Simulation summary

We ran r²SCAN on neutral V<sub>Nb</sub> (site 2 of 4) in Al<sub>3</sub>C<sub>4</sub>Nb<sub>8</sub>Ru (Imm2) (32 atoms per supercell) and found that its mean radial displacement of the defect's first coordination shell (positive outward) is 0.011 Å and its greatest distance moved by any host atom is 0.166 Å.

When C<sub>2</sub>Ge<sub>4</sub>Si<sub>5</sub>Sn (P1) is calculated with AM05, the D(E) averaged from about 0.4 eV below to about 0.4 eV above E<sub>F</sub> is 0.189 states/eV per atom.

We ran HSE06 on the (010) KNa<sub>2</sub>P surface (Pmmn) (12.8-Å-thick slab) and found that its nearest-neighbor distance averaged over all atoms is 3.008 Å, its extent of the slab's atomic coordinates along the surface normal is 12.34 Å and its shortest nearest-neighbor distance is 2.864 Å.

When the (100) surface of ScZr2Ni2 (P4/mbm) (10.9 Å film) is calculated with HSE12s, the calculated bandgap energy is 0.00 eV.

When As<sub>3</sub>Ga<sub>5</sub>NP (Imm2) is calculated with MACE-MPA-0+D3(BJ) (machine-learned potential), the lowest optical-branch frequency at the BZ center (negative for an imaginary mode) is 56.57 cm-1.

When Hf<sub>3</sub>S<sub>10</sub>V<sub>2</sub> (C2/m) is calculated with LDA, the D(E) averaged from about 0.4 eV below to about 0.4 eV above E<sub>F</sub> is 0.423 states/eV per atom, the spin polarization near the Fermi level is 49.61 % and the maximum spin magnetic moment on a single atom is 0.928 Bohr magnetons.

We ran HSE06 on IrNiRu2Cu2 (C2/m) and found that its V/N is 12.6 Å3/atom.

We ran r²SCAN on neutral Ga<sub>Sc</sub> (site 2 of 2) in Al<sub>2</sub>GaN<sub>6</sub>Sc<sub>3</sub> (P-3m1) (48-atom cell, μ<sub>i</sub> = μ<sub>i</sub>(pure element)) and found that its formation enthalpy is 4.00 eV.

We ran r²SCAN on In<sub>Sb</sub> in HfSbSc (P4/nmm) (1 out of 8) and found that its D(E) averaged from about 0.4 eV below to about 0.4 eV above E<sub>F</sub> is 0.712 states/eV per atom.

We ran HSE06 on AgBiF4 (I41md) and found that its calculated bandgap energy is 4.75 eV.

When Ba<sub>2</sub>HfO<sub>8</sub>Pb<sub>4</sub> (I4/mmm) is calculated with r2SCAN+rVV10 (remark: doubtful: it includes the strain energy of another functional's geometry), the Ba<sub>6</sub>HfO<sub>8</sub>–Pb<sub>6</sub>HfO<sub>8</sub> mixing energy (Fm-3m endmembers as reference) is -12.97 meV/atom.

When Ta<sub>Ti</sub> in HfPt<sub>4</sub>Sb<sub>4</sub>Ti<sub>2</sub> (I-42m) (1 out of 8) is calculated with LDA (remark: doubtful), the total magnetic moment per cell is 0.275 Bohr magnetons and the maximum spin magnetic moment on a single atom is 0.057 Bohr magnetons.